When interstitial tantalum in 2H-molybdenum(IV) sulfide (P6₃/mmc) is calculated with hybrid DFT (HSE06) (remark: a lower state may be missing; spin-orbit coupling matters here, and is left out; less sure for a partly filled d or f shell; this method missed its lab check), the double donor level (2+/1+) below E_c is 0.32 eV and the transition level (1+/1−) below E_c is 0.19 eV. We ran RPBE//rev-vdW-DF2 on the reaction Rh(EtCp)(cod)* → Rh(cyclo[C(CHCH3)CHCHCHCH])(cod)* + H* on Rh(111) precovered with 5.7 CO per nm² (1.57 nm² cell, cod: 1,5-cyclooctadiene) (remark: any barrier to entering the layer is left out) and found that its transition-state energy referenced to the vapour-phase reactant is 0.55 eV.